1. CaWO4 (space group C2/c): SOGGA theoretical widest gap near the Fermi level 4.010 eV, theoretical gap between filled and empty levels 4.010 eV